Calculated properties

LDA run on Sb4Se2STe3 (P1, no. 1) (remark: doubtful: it includes the strain energy of another functional's geometry) finished: ΔE_mix vs. P1 Sb4S3Te3 and P1 Sb4Se3Te3 = 0.520 meV per atom
LDA run on Sb4SeS2Te3 (P1, no. 1) (remark: doubtful: it includes the strain energy of another functional's geometry) finished: ΔE_mix vs. P1 Sb4S3Te3 and P1 Sb4Se3Te3 = 0.408 meV per atom